{"compound": "VSi2", "space_group": "I4/mmm", "system": "on the lattice of MoSi2", "method": "PET-OMat-S (machine-learned potential)", "wavenumber of the lowest-lying optical phonon at the Brillouin zone centre (negative if imaginary) [cm⁻¹]": 252.5}